Calculated properties

At the PET-OMat-S (machine-learned potential) level, WNbAl6 (C2/m, no. 12) shows a volume per atom of 16 A^3/atom.
At the PBEsol level, stibiocolumbite (SbNbO4) (ε_biax = -1% in the (001) plane) shows a lowest zone-centre optic mode frequency (negative when imaginary) of 51.03 1/cm, a direction-averaged optical dielectric constant of 6.495 and a n∞ (orientational average) of 2.548. Experiment gives unstrained SbNbO4 (stibiocolumbite, Pna21) a refractive index of 2.42 (at 589 nm, least principal value).